Simulation summary

antipolar o-HfO2 (Pbca) with 6.25% of cation sites occupied by Mg and 6.25% by W, stress-free, one quasi-random Hf28Mg2W2O64 cell by r2SCAN+rVV10 -> mean Bader charge of Mg 1.78 e, mean Bader charge of Hf 2.73 e, mean Bader charge of W 3.15 e, mean Bader charge of O -1.35 e